The (01-12) surface of Hf6N in R-3 was studied in DFT (r2SCAN), where its work function φ equals 3.76 eV.
The (111) surface of HfNbAl$_{2}$ in I4/mmm, No. 139 was studied in DFT (r2SCAN), where its work function φ equals 4.09 eV.
Within DFT (r2SCAN), the (001) surface of NiAs$_{2}$ in Pbca, No. 61 (spin-unpolarized) is found to have a work function φ of 5.00 eV.
The (10$\bar{1}$2) surface of Bi$_{4}$GeTe$_{4}$ in P$\bar{3}$m1, No. 164 was studied in r2SCAN+D4, where its work function φ equals 4.17 eV.
The (041) surface of ScNi$_{4}$Si in Cmmm, No. 65 (spin-unpolarized) was studied in DFT (PBEsol), where its work function φ equals 4.34 eV.
Within DFT (r2SCAN), the (110) surface of CaReO$_{4}$ in Cmcm, No. 63 is found to have a work function φ of 4.34 eV.
The (10$\bar{1}$0) surface of PdRhTe$_{2}$ in P$\bar{3}$m1, No. 164 was studied in DFT (r2SCAN), where its work function φ equals 4.87 eV.
The (20$\bar{2}$5) surface of Lu$_{2}$OsAl$_{3}$ in R$\bar{3}$m, No. 166 was studied in DFT (r2SCAN), where its work function φ equals 3.69 eV.